Simulation summary

formula, symmetry, system, functional, remark, result
low quartz (SiO2), -, "(V(O) + Mg(Si)) complex, charge -1, spin 1/2, about C1 symmetry, nucleus: O with 1 Si at 1.56 Å and 1 Mg at 1.84 Å, 3.38 Å from the atom with the most spin", PBEsol on HSE06 geometries, -, isotropic part of the ¹⁷O hyperfine tensor -13.4 MHz; b(¹⁷O) in A∥ = a + 2b -3.50 MHz; ¹⁷O CQ -2.38 MHz; local spin population from Voronoi analysis 0.026 electrons
m-HfO2, -, "(H(i) + Sn(Hf)) complex, charge 0, spin 1/2, about C1 symmetry, nucleus: O with 3 Hf at 2.11 to 2.25 Å and 1 Sn at 2.18 Å, 2.18 Å from the atom with the most spin", PBEsol on HSE06 geometries, this charge is never the stable one, isotropic part of the ¹⁷O hyperfine tensor -45.7 MHz; b(¹⁷O) in A∥ = a + 2b -5.68 MHz; ¹⁷O CQ -1.97 MHz; local spin population from Voronoi analysis 0.047 electrons
monoclinic ZrO2, -, "Cu(Zr) defect, charge 0, spin 1/2, about C1 symmetry, nucleus: O with 1 Cu at 1.86 Å and 2 Zr at 2.14 to 2.20 Å, 2.77 Å from the atom with the most spin", r2SCAN on HSE06 geometries, in a test radical the isotropic part was over 25% off the all-electron value, isotropic part of the ¹⁷O hyperfine tensor -8.37 MHz; b(¹⁷O) in A∥ = a + 2b -5.74 MHz
θ-Al2O3, C2/m, "vacancy of Al, charge -1, spin 1, on the Al site with 4 O at a mean 1.77 Å, about C2h symmetry, nucleus: O with 4 Al at 1.80 to 2.05 Å, 2.62 Å from the atom with the most spin, mean of 4 alike", HSE06 hybrid DFT, -, isotropic part of the ¹⁷O hyperfine tensor -3.63 MHz; b(¹⁷O) in A∥ = a + 2b -2.83 MHz; ¹⁷O CQ -0.97 MHz; quadrupole asymmetry parameter 0.63; local spin population from Voronoi analysis 0.029 electrons; net s-electron spin within the atom's projector augmented-wave sphere 0.001 electrons